Computed values

Formula & Symmetry & Case & Functional & Result \\
\hline
Co6Ir & #148 & (10-11) face, 8.3 Å thick & GGA-PBEsol & average nearest-neighbour interatomic distance 2.381 Å; film thickness measured between the outermost atomic centers 7.425 Å; shortest nearest-neighbor distance 2.342 Å \\
HfSiC2 & #160 & (11-20) face, 9.8 Å thick & GGA-PBEsol & average nearest-neighbour interatomic distance 1.931 Å; film thickness measured between the outermost atomic centers 8.586 Å; shortest nearest-neighbor distance 1.816 Å \\
In2TeSe & Cm & sheet, 1 layer & PBE+D3(BJ) & average nearest-neighbour interatomic distance 2.719 Å; thickness between the outermost atoms 5.808 Å; a-axis lattice constant 4.166 Å; cell length b 21.50 Å \\
Al2GaIn2P5 & #160 & (11-20) face, 4.0 Å thick & r²SCAN & average nearest-neighbour interatomic distance 2.331 Å; film thickness measured between the outermost atomic centers 2.668 Å; shortest nearest-neighbor distance 2.277 Å \\
Cr & Im-3m & (111) surface, 4.9 Å film & r²SCAN & average nearest-neighbour interatomic distance 2.218 Å; film thickness measured between the outermost atomic centers 3.522 Å; shortest nearest-neighbor distance 2.178 Å \\
Hf3Ge2 & #127 & (100) face, 3.5 Å thick & GGA-PBEsol & average nearest-neighbour interatomic distance 2.734 Å; film thickness measured between the outermost atomic centers 2.058 Å; shortest nearest-neighbor distance 2.618 Å \\
TiBa2O4 & #139 & (001) face, 13.5 Å thick & GGA-PBE & average nearest-neighbour interatomic distance 2.216 Å; film thickness measured between the outermost atomic centers 10.66 Å; shortest nearest-neighbor distance 1.945 Å \\
β-MoGe2 & I4/mmm & (001) surface, 8.2 Å film & GGA-PBEsol & average nearest-neighbour interatomic distance 2.649 Å; film thickness measured between the outermost atomic centers 6.728 Å; shortest nearest-neighbor distance 2.643 Å \\
Bi2Sb2SeTe2S3 & - & sheet & GGA-PBE & average nearest-neighbour interatomic distance 2.801 Å; thickness between the outermost atoms 7.478 Å; a-axis lattice constant 4.135 Å; cell length b 7.131 Å; average bond length from Te to its 3 closest atoms 3.031 Å; average bond length from S to its 3 closest atoms 2.803 Å \\
Ni4ZrAs2 & #136 & (001) face, 9.3 Å thick & GGA-PBEsol & average nearest-neighbour interatomic distance 2.371 Å; film thickness measured between the outermost atomic centers 7.751 Å; shortest nearest-neighbor distance 2.270 Å \\
AlInN2 & #33 & (100) face, 8.6 Å thick & r²SCAN & average nearest-neighbour interatomic distance 1.891 Å; film thickness measured between the outermost atomic centers 6.805 Å; shortest nearest-neighbor distance 1.759 Å \\
Ta2Se & P4/nmm & (100) surface, 5.0 Å film & GGA-PBEsol & average nearest-neighbour interatomic distance 2.578 Å; film thickness measured between the outermost atomic centers 3.837 Å; shortest nearest-neighbor distance 2.527 Å \\